Formula, Symmetry, Method, Formation energy per atom [eV atom⁻¹]
Al2Ga2P3As, No. 156, DFT (r2SCAN), -0.59
Nb2ZnAl3, R-3m, DFT (r2SCAN), -0.41
Cu2ZnZrSSe3, P1, PET-MAD-S 1.6 (machine-learned potential), -0.82
YNi2Ga, No. 194, DFT (PBEsol), -0.58